Computed values

[PBEsol] TiRhCu2 (space group P4/mmm, #123), neutral rhodium-on-titanium antisite, 32-site supercell, all Δμ = 0 relative to the elemental phases: formation energy = 1.07 eV
[optPBE-vdW] Hf3Cu6Ga5 (space group C2/m, #12), neutral hafnium monovacancy (12-fold site), 28-site supercell, all Δμ = 0 relative to the elemental phases (remark: doubtful: it includes the strain energy of another functional's geometry): formation energy = 2.40 eV
[r2SCAN] MnFe3Ni4 (space group P2/m, #10), neutral nickel monovacancy (next to 4 Fe, 4 Mn and 4 Ni), 32-site supercell, all Δμ = 0 relative to the elemental phases: formation energy = 1.79 eV
[r2SCAN+SOC] La2Ir4Sn3Ge (space group P-4m2, #115), neutral iridium monovacancy (site 3 of 3), 30-site supercell, all Δμ = 0 relative to the elemental phases (remark: doubtful: it includes the strain energy of another functional's geometry): formation energy = 0.81 eV
[PBEsol] Ti4Co3Pd (space group R-3m, #166), neutral palladium monovacancy, 32-site supercell, all Δμ = 0 relative to the elemental phases: formation energy = 1.31 eV
[BEEF-vdW] Mo3S3Se2Te (space group P3m1), neutral Te interstitial, 36-atom cell, from the pure elements (remark: doubtful: it includes the strain energy of another functional's geometry): formation energy = 3.37 eV
[HSE06] Ag3Cu2Al5 (space group Cm, #8), neutral silver-on-aluminum antisite (next to 5 Ag, 6 Al and 1 Cu), 30-site supercell, all Δμ = 0 relative to the elemental phases (remark: doubtful: it includes the strain energy of another functional's geometry): formation energy = -0.32 eV
[rMS-RPBEl] In3Ga2AlAs6 (space group Pm, #6), neutral native gallium interstitial, 24-site supercell, all Δμ = 0 relative to the elemental phases (remark: doubtful: it includes the strain energy of another functional's geometry): formation energy = 2.23 eV
[r2SCAN+SOC] Rh3Bi2S2 (space group R-3m, #166), neutral bismuth monovacancy (6-fold site), 28-site supercell, all Δμ = 0 relative to the elemental phases: formation energy = 1.53 eV
[HSE06] CdZn3Te4 (space group R3m, #160), neutral tellurium monovacancy (site 1 of 4), 32-site supercell, all Δμ = 0 relative to the elemental phases (remark: doubtful: it includes the strain energy of another functional's geometry): formation energy = 3.11 eV
[HSE06] Sc5Rh2Au (space group Fmmm, #69), neutral gold monovacancy, 32-site supercell, all Δμ = 0 relative to the elemental phases (remark: doubtful: it includes the strain energy of another functional's geometry): formation energy = 2.71 eV
[r2SCAN-L] ScInGaN3 (space group C2, #5), neutral scandium-on-indium antisite (site 1 of 2), 36-site supercell, all Δμ = 0 relative to the elemental phases (remark: doubtful: it includes the strain energy of another functional's geometry): formation energy = -4.35 eV
[HSE06+D3(BJ)] NbMo2ReS8 (space group Pmm2), neutral Nb-on-Mo antisite (site 1 of 2), 24-atom cell, from the pure elements (remark: doubtful: it includes the strain energy of another functional's geometry): formation energy = -2.20 eV
[PET-OMat-S (machine-learned potential)] CaLaN4 (space group C2, #5), neutral lanthanum-on-calcium antisite, 24-site supercell, all Δμ = 0 relative to the elemental phases: formation energy = -1.14 eV
[PBEsol] Ba3Ti2PbO9 (space group Amm2, #38), neutral barium monovacancy (site 1 of 2), 30-site supercell, all Δμ = 0 relative to the elemental phases: formation energy = 8.99 eV
[HSE06] Y2Sn3Sb (space group I4_1/amd, #141), neutral yttrium-on-tin antisite (12-fold site), 24-site supercell, all Δμ = 0 relative to the elemental phases (remark: doubtful: it includes the strain energy of another functional's geometry): formation energy = 1.13 eV